First-principles data

Within DFT (r2SCAN), Sr2ZnS3 in Pnma is found to have an electron Fröhlich coupling constant of 1.75, a stabilisation energy of the electron polaron of 61 meV, an electron polaron effective mass of 0.66 m0, a Fröhlich α (holes) of 2.58, a hole polaron binding energy of 92 meV and a hole polaron effective mass of 1.9 m0.